r2SCAN on HSE06 geometries run on hexagonal La2O3 (P-3m1), Al on La's site next to N on O's site, charge 0, spin 1/2, on the O site with 6 La at a mean 2.73 Å, about Cs symmetry, nucleus: La with 6 O at 2.36 to 2.85 Å and 1 N at 2.75 Å, 2.75 Å from the atom with the most spin, mean of 2 alike (remark: this charge is never the stable one; the isotropic part lacks core polarization) finished: ¹³⁹La Fermi contact hyperfine coupling = -18.5 MHz, anisotropic ¹³⁹La hyperfine coupling constant b (A∥ = a + 2b) = -1.67 MHz